DFT results

With r2SCAN meta-GGA, we obtain for HfCuP2 (#129) a real part of the relative permittivity at 633 nm of 2.0 and an ε2 at 633 nm of 21.
Calculations on Y3RhPd2In3 (#189) with r2SCAN meta-GGA yield a real part of the relative permittivity at 633 nm of 0.29 and an ε2 at 633 nm of 13.
With r2SCAN meta-GGA, we obtain for LaRuPd2Ga4 (#166) a real part of the relative permittivity at 633 nm of 2.8 and an ε2 at 633 nm of 17.
With r2SCAN meta-GGA, we obtain for SrPdAlSi2 (#119) a real part of the relative permittivity at 633 nm of 5.0 and an ε2 at 633 nm of 15.